Calculated properties

Crystal  Space group  Functional  Magnetic moment [μB/atom]  experiment
TiFe2Al  Fm-3m  PBEsol  0.23  TiFe2Al (phase not stated): saturation moment per atom 0.0275 μB (4.2 K)